DFT results

- Sn3S4Se2 [C2/m], -4.5% uniaxial strain along [010]: rVV10 ΔE vs. the undeformed cell 16.47 meV per atom, uniaxial stress (+ tensile, − compressive) -4.908 GPa
- Ta2Nb2GeSi [P4mm]: r2SCAN volume per atom 17 A^3/atom
- BaAg₂SnS₃Se [P1, #1]: HSE06 volume per atom 26 A^3/atom
- ordered Ga₀.₃₇₅Al₀.₆₂₅As₀.₅P₀.₅ [R3m, #160]: r2SCAN direction-averaged hole mass m_h (harmonic mean) 0.284 m_e
- Sc₂YN₃ [Immm, #71]: HSEsol theoretical bandgap 0.8 eV
- PdIn₆ [P4/mmm, #123]: SevenNet-0 (machine-learned potential) volume per atom 26 A^3/atom
- Cu3Au-type TaIr₃, at 2 GPa: r2SCAN lowest ω_opt(Γ) (< 0 if imaginary) 128.1 cm^-1
- BeSiSb₂ [I4̄2d, #122]: HSE06 ΔE_f 0.0 eV/atom